DFT results

Ti2Pt2S6TeSe in Cm was studied in r2SCAN (remark: doubtful: the gap is so narrow that the bands may be inverted), where its electron effective mass equals 0.56 m_e.
Within GW (G₀W₀@HSE06), Ca2SnGeTe4 in P2/m is found to have a calculated smallest direct gap of 1.764 eV.